Q: What does HSE06 give for Mn3BrCl7 in P3m1?
A: The calculated bandgap energy is 0.00 eV.